Calculated properties

GeSb2S4 in I-4m2; PET-OMat-S (machine-learned potential); lowest zone-center optical phonon frequency (negative if imaginary) -168.7 cm^-1
InAlPAs in R3m, rhombohedral, under biaxial strain of +2% in the (0001) plane; DFT (PBEsol); lowest zone-center optical phonon frequency (negative if imaginary) 68.25 cm^-1
AgLiCu$_2$Te$_2$ in P$\bar{3}$m1, trigonal; PET-OMAD-S (machine-learned potential); lowest zone-center optical phonon frequency (negative if imaginary) 52.74 cm^-1
ZnGeN2 in R3m; DFT (PBE); lowest zone-center optical phonon frequency (negative if imaginary) 125.2 cm^-1
wurtzite aluminum nitride; r2SCAN+D4; lowest zone-center optical phonon frequency (negative if imaginary) 249.6 cm^-1; average high-frequency dielectric constant 4.188; vs experiment: electronic permittivity = 4.6
TiWC in P3m1, trigonal, at 10 GPa; DFT (PBEsol); lowest zone-center optical phonon frequency (negative if imaginary) 195.2 cm^-1
PbSc$_2$B$_2$Se$_7$ in R32, rhombohedral; MACE-MPA-0 (machine-learned potential); lowest zone-center optical phonon frequency (negative if imaginary) -27.05 cm^-1
K2AgBr3 in P-3m1; DFT (PBEsol); lowest zone-center optical phonon frequency (negative if imaginary) 50.08 cm^-1; average high-frequency dielectric constant 3.396; n$_∞$ (orientational average) 1.843; Δn (n$_e$ − n$_o$) -0.104
Al4SbAs3 in P-43m, +1.5% biaxial strain in the (001) plane, other dimensions held; MACE-MPA-0+D3(BJ) (machine-learned potential); lowest zone-center optical phonon frequency (negative if imaginary) 87.07 cm^-1
MgSeO$_4$ (magnesium selenate) in Cmcm, orthorhombic; DFT (PBEsol); lowest zone-center optical phonon frequency (negative if imaginary) 114.3 cm^-1; average high-frequency dielectric constant 3.028; n$_∞$ (orientational average) 1.740
GaCu2 in I4/mmm; PET-MAD-S 1.6 (machine-learned potential); lowest zone-center optical phonon frequency (negative if imaginary) 167.3 cm^-1
In$_2$SbP in P$\bar{4}$m2, tetragonal; r2SCAN+D3(BJ)-ATM; lowest zone-center optical phonon frequency (negative if imaginary) 49.30 cm^-1